Y3Rh2Ag in P4/mmm by WC -> average volume per atom 21 Å³/atom
AuCu5In2 in I4/mmm by PBEsol+D3(BJ) -> density of electronic states g(E) within roughly 0.2 eV on either side of the Fermi level 0.275 states/eV per atom